Within HSE06 hybrid DFT, the carbon-gold pair (C$_{\mathrm{i}}$–Au$_{\mathrm{Si}}$) in Si (total magnetic moment 1 μB for q = 0 and 0 μB for q = -1) (remark: the spin is unsure; the same atoms are lower as another defect; may be a broken-symmetry spin state; from an extrapolated curve; such barriers missed their lab check, and real ones can be far lower) is found to have a ΔE$_b$ for electron capture, q = 0 (classical, from potential energy curves along the configuration coordinate) of 0.57 eV.
Within r2SCAN meta-GGA, a Zn atom (bonded to 4 O; 2.89 Å from the defect) at an O vacancy with one H 2.8 Å away (charge -1; as H on metal; the missing O was bonded to 1 In, 1 Ga and 2 Zn; the metals nearest to the vacant site are Ga at 1.5 Å, In at 1.8 Å, Zn at 2.7 Å, Zn at 2.9 Å and Zn at 3.0 Å) in amorphous multicomponent oxide with In, Ga and Zn cations in a mole ratio of 3:1:2 (remark: such values missed their lab check; a learned potential made the glass; it may ionize in a larger cell; metals trap two of the electrons, and in HSE06 such forms are almost never as stable as charge +1; the sign means little, as η is near 1) is found to have a QCC C_Q for Zn-67 of -13.1 MHz and an asymmetry η$_Q$ of the quadrupole coupling tensor of 0.90.